Within transition-state theory on r2SCAN+rVV10 (no better than guessing on published processes), the initial uptake of tricarbonyl(trimethylenemethane)ruthenium after the inhibitor acetylacetone (enol) (100 Pa; a layer with a one-molecule gap in each cell wherever it stays) on clean Ru(0001) compared with amorphous Ta2O5 with an OH density of 4.7 nm⁻² (partial pressure of the precursor: 10 Pa) (remark: this method missed its lab check on sticking probabilities; first steps on ideal surfaces, not a film's selectivity; one patch of a glass that a learned potential made; the limits are for a further step that takes 1 s or no time; the slab has a lower form; this approach missed its lab check on selectivity; uptake on Ru(0001) is rough) is found to have a lower bound on the base-10 logarithm of the uptake rate on Ru(0001) relative to Ta2O5 at 150 °C of 9.4 and a log10(uptake rate on Ru(0001) / uptake rate on Ta2O5) at 150 °C, upper limit of 12.3.